Computed values

formula  system  theory  remark  result
MoCl5 adsorbed on Si(111) with monolayer CH3 termination of the top Si atoms  coverage 0.87 per nm², intact  rev-vdW-DF2//r2SCAN+rVV10  not checked against measurements; the gap nearly closes, so it's sensitive to the cell and method  E_ads (negative for stable adsorption) -0.74 eV
Rh(Me-amd)(CO)2 adsorbed on Al/Rh-terminated RhAl(110)  Me-amd: N,N'-dimethylacetamidinate  RPBE//rev-vdW-DF2  the same calculation in rev-vdW-DF2 missed its lab check  adsorption energy (negative values indicate binding) -1.01 eV; formation energy relative to Rh(s), CH4(g), NH3(g), H2O(g) and H2(g) 8.81 eV
SiH2(NHtBu)2 adsorbed on bare α-quartz SiO2(0001), closed by siloxane bridges  coverage 0.70 per nm², intact  rev-vdW-DF2//r2SCAN+rVV10  not checked against measurements  E_ads (negative for stable adsorption) -0.52 eV
BuOH adsorbed on amorphous HfO2 with 6.7 OH per nm²  coverage 0.84 per nm², intact  RPBE-D3//r2SCAN+rVV10  not checked against measurements; one small patch, and a learned potential made the glass  E_ads (negative for stable adsorption) -1.16 eV
N2O adsorbate on a clean InP(110) substrate  coverage 0.68 per nm², intact  r2SCAN+rVV10  this method missed its lab check; at best metastable, as a reacted form is lower in r2SCAN+rVV10  E_ads (negative for stable adsorption) -0.39 eV
CoCp(CO)2 adsorbed on bare rutile SnO2(110)  coverage 0.78 per nm², intact  HSE06-D3//r2SCAN+rVV10  not checked against measurements; depends on the slab's thickness  E_ads (negative for stable adsorption) -1.72 eV
ethylene glycol adsorbed on hydroxylated α-Al2O3(0001), with 15.3 bridging OH per nm²  coverage 0.73 per nm², intact  ωB97M-V//r2SCAN+rVV10  not checked against measurements  E_ads (negative for stable adsorption) -0.98 eV
trifluoroacetylacetone (enol) adsorbed on bare Ir(111)  coverage 0.98 per nm², intact  vdW-DF2  the same calculation in r2SCAN+rVV10 missed its lab check  E_ads (negative for stable adsorption) -0.64 eV
Cr(CO)6 adsorbed on Ru(0001), with a full layer of H in fcc hollows  coverage 0.99 per nm², intact  rev-vdW-DF2  not checked against measurements  E_ads (negative for stable adsorption) -0.34 eV
cyclic adsorbate cyclo[C(CH2CH3)CH2CH2CHCHCH] on a Mo(110) slab  -  r2SCAN+rVV10//rev-vdW-DF2  the same calculation in rev-vdW-DF2 missed its lab check  adsorption energy (negative values indicate binding) -3.05 eV; reaction energy of formation from gaseous CH4 and gaseous H2 5.59 eV
SiMe3Cl adsorbed on hydroxylated bixbyite Y2O3(111), with 3.1 bridging OH per nm²  coverage 0.52 per nm², intact  ωB97M-V//r2SCAN+rVV10  not checked against measurements; at best metastable, as a reacted form is lower in r2SCAN+rVV10  E_ads (negative for stable adsorption) -0.79 eV
SiFI3 adspecies on the Si termination of Mo3Si(110)  -  r2SCAN+rVV10//rev-vdW-DF2  the same calculation in rev-vdW-DF2 missed its lab check; some starts fell apart, so it may be short-lived  adsorption energy (negative values indicate binding) -2.28 eV; E_f (vs. HF(g), SiH4(g), HI(g), H2(g)) -5.60 eV
aniline adsorbed on hydroxylated monoclinic ZrO2(-111), with 4.5 bridging OH per nm²  coverage 0.75 per nm², intact  rev-vdW-DF2//r2SCAN+rVV10  not checked against measurements; a bond of the surface opens  E_ads (negative for stable adsorption) -1.28 eV
iPrOH adsorbed on amorphous Si3N4 with 4.3 NH2 and 4.3 NH per nm²  coverage 0.86 per nm², intact  RPBE-D3//r2SCAN+rVV10  not checked against measurements; one small patch, and a learned potential made the glass; the surface is metastable, as it has a lower form  E_ads (negative for stable adsorption) -0.85 eV
NH3 on unpassivated, bare Cu(110)  coverage 0.93 per nm², intact  RPBE  the same calculation in r2SCAN+rVV10 missed its lab check  E_ads (negative for stable adsorption) -0.49 eV
octafluorocyclobutane adsorbed on bare MgO(100)  coverage 0.71 per nm², intact  rev-vdW-DF2//r2SCAN+rVV10  not checked against measurements  E_ads (negative for stable adsorption) -0.34 eV
octafluorocyclobutane adsorbed on bare C54-TiSi2(001)  coverage 0.64 per nm², intact  r2SCAN+rVV10  not checked against measurements; the thin slab distorts; the surface is metastable, as it has a lower form; at best metastable, as a reacted form is lower in r2SCAN+rVV10  E_ads (negative for stable adsorption) -0.48 eV
RuCp2 adsorbed on fluorinated rutile TiO2(110), with 5.2 terminal F and 5.2 bridging F per nm²  coverage 0.87 per nm², intact  RPBE-D3//r2SCAN+rVV10  not checked against measurements; the gap nearly closes, so it's sensitive to the cell and method; depends on the slab's thickness; the surface is metastable, as it has a lower form  E_ads (negative for stable adsorption) -1.08 eV